First-principles data

formula	theory	E<sub>form</sub> [eV per atom]
cubic CsPbCl<sub>3</sub>	PBE	-1.58